First-principles data

| Crystal | Space group | System | Theory | Result |
|---|---|---|---|---|
| GaAlZr<sub>6</sub>P | P-6 | - | GGA-PBEsol | incompressibility 123 GPa |
| AlZrMg<sub>14</sub> | Amm2 | Ag replacing Mg (Ag<sub>Mg</sub>) (site 5 of 7), 1/28 substitution | HISS | density of electronic states g(E) within roughly 0.4 eV on either side of the Fermi level 0.363 states/eV per atom |
| NiAs-type CuSn | P6<sub>3</sub>/mmc | Ag replacing Cu (Ag<sub>Cu</sub>), 1/16 substitution | HSE | ΔE<sub>sub</sub> 0.33 eV |
| PdCu<sub>3</sub>Ir<sub>4</sub> | C222 | - | PET-OMat-S (machine-learned potential) | V/N 13.7 A^3/atom |